First-principles data

[SevenNet-l3i5 (machine-learned potential)] Ba3SrAu2O4I2 (Cm): formation energy = -1.93 eV per atom
[MACE-MPA-0+D3(BJ) (machine-learned potential)] Sr3Sc2Cu2O5S2 (I4/mmm): formation energy = -2.60 eV per atom
[optB86b-vdW] Ta3Pd2Zn (P4mm) (remark: doubtful: it includes the strain energy of another functional's geometry): formation energy = -0.24 eV per atom
[DFT (r2SCAN)] TaRh2Cu (Pmmm): formation energy = -0.46 eV per atom
[DFT (r2SCAN)] ZrCoZn (Cmcm): formation energy = -0.31 eV per atom
[optB86b-vdW] ZnAt2 (P42/nmc): formation energy = -0.58 eV per atom
[PET-OMAD-S (machine-learned potential)] Hf3TiCN3 (P4mm): formation energy = -1.72 eV per atom
[PET-MAD-S 1.6 (machine-learned potential)] ordered AlP0.75Sb0.25 (R3m): formation energy = -0.55 eV per atom